Computed values

Calculations on a neutral O vacancy (site 2 of 4) in HfZr2TiO8 (space group Cmm2) (24-atom cell) with PBEsol yield a mean outward shift of the defect site's first shell of neighbours of 0.118 Å and a largest shift of a host atom of 0.160 Å.